Calculated properties

Crystal & Symmetry & Case & Method & Ionization potential (IP) [eV] \\
\hline
scheelite-type YVO4 & I41/a & (001) surface, 8.3 Å film & PBEsol & 7.29 \\
AlGa2N3 & Imm2 & (100) surface, 9.5 Å film & HSE06@PBE & 6.61 \\
Sc$_{2}$Ge$_{2}$Se$_{5}$ & P$\bar{3}$m1 & sheet, 2-layer stack & r²SCAN & 5.95 \\
ZrGeO4 & I41/a & (001) surface, 7.9 Å film & PBE & 7.31 \\
Ga$_{2}$NP & P3m1 & (11$\bar{2}$0) surface, 5.3 Å slab & r²SCAN+D4 & 5.60 \\
Na$_{4}$H$_{3}$F & P4/mmm & (110) surface, 12.0 Å slab & PBE & 4.33 \\
Ga$_{5}$AlN$_{6}$ & P31m & (10$\bar{1}$0) surface, 14.4 Å slab & PBEsol+D3 & 5.88 \\
ordered AlP$_{0.5}$As$_{0.5}$ & Pmn2$_{1}$ & (100) surface, 9.9 Å slab & WC & 5.47 \\